Computed values

Task: estimate the harmonic transition-state theory on RPBE//rev-vdW-DF2 result for the reaction Cu(hfac)(cod)* → Cu(cyclo[CH2CH2CHCHCH2CHCHCH])(hfac)* + H* on Al-terminated θ-CuAl2(001) precovered with 21.9 Cu per nm² (1.83 nm² cell, cod: 1,5-cyclooctadiene, hfac: hexafluoroacetylacetonate) (remark: the surface itself rearranges; the layer rearranges into a lower form than its reference; an adsorbed state may be short-lived; it may split as it lands; the barrier may be far too high, as the path may not begin at the reactant's lowest pose; counts from the reactant's rearranged layer; the top may be too high, as its layer is in a higher form than the reactant's; the layer is metastable; may be too fast, as any rise to the separated fragments isn't counted; the reactant is unbound in this method, so this means little).
Answer: log10 kf(200 °C) in s⁻¹ 3.7, log10 kf(300 °C) in s⁻¹ 5.2 and log10 kf(400 °C) in s⁻¹ 6.3